crystal  case  method  Ir-C distance in the transition state (breaking bond) [Å]  magnitude of the transition state's imaginary frequency (rigid slab) [cm-1]  net Bader charge on the adsorbate in the transition state [e]  zero-point correction to the forward barrier [eV]
reaction Ir(CH2CH)(C2H4)(acac)* → Ir(C2H4)(acac)* + CH2CH* on Ir(100)  acac: acetylacetonate  rev-vdW-DF2  2.55  244  -0.44  -0.06